At the harmonic transition-state theory on optB88-vdW//rev-vdW-DF2 level, *CH$_{2}$NH$_{2}$ → *CH$_{2}$NH + *H over Ru(0001) (remark: the same calculation in rev-vdW-DF2 missed its lab check on barriers) shows a log10 k$_{fwd}$ (s⁻¹) at 200 °C of 2.9, a log10 k$_{fwd}$ (s⁻¹) at 300 °C of 4.7, a log10 k$_{fwd}$ (s⁻¹) at 400 °C of 6.0 and a log10 of the reverse rate constant in s⁻¹ at 300 °C, per site at unit coverages of 1.6.